Crystal, Symmetry, Case, Method, Remark, Result, observed
MgSnSb2, I-42d, "Ga atom occupying a Sn lattice site (GaSn), substitution level 1/10", r2SCAN, -, lattice constant a 6.547 Å; cell parameter along the c axis 12.83 Å; mean dopant–neighbour distance over the 4 closest atoms 2.666 Å; relative change in volume per atom -1.126 %, -
Mg2SiO4, Cmc21, "Co substituting for Mg (6-fold site), 5% Co", HSE06, -, lattice constant a 2.759 Å; b lattice parameter 9.388 Å; cell parameter along the c axis 9.358 Å; mean dopant–neighbour distance over the 6 closest atoms 2.080 Å; relative change in volume per atom 0.150 %, -
PbCd3S4, Cm, "Cl atom occupying a S lattice site (ClS) (next to 3 Cd), substitution level 1/16", HSE06, doubtful: it includes the strain energy of another functional's geometry, substitution energy 0.48 eV, -
AgInS2 (AIS), Pmn21, -, r2SCAN, -, lattice constant a 4.139 Å; b lattice parameter 8.315 Å; cell parameter along the c axis 5.802 Å; mass per unit volume 4.771 g/cc; average nearest-neighbor distance ⟨dNN⟩ 2.450 Å; smallest interatomic separation 2.377 Å, "AgInS2 (chalcopyrite, I-42d): density = 5 g/cm³ (X-ray)"
SrPd3Ga, P4/nmm, -, PBEsol, -, formation energy -0.58 eV per atom, -
HfMoO4(110) surface, I41/amd, 5.3 Å thin film, r2SCAN, -, ionisation energy 4.34 eV, -
Heusler ZrNi2Ga(110) surface, Fm-3m, 10.7 Å thin film, r2SCAN, -, D(E) averaged from about 0.2 eV below to about 0.2 eV above EF 0.617 states/eV per atom, -
WMoIrAg, -, "(001)-oriented slab, thickness ≈ 10 Å, indices referred to the ordered cell, Nb substituted for the outermost Mo", rev-vdW-DF2, -, D(E) averaged from about 0.2 eV below to about 0.2 eV above EF 0.725 states/eV per atom, -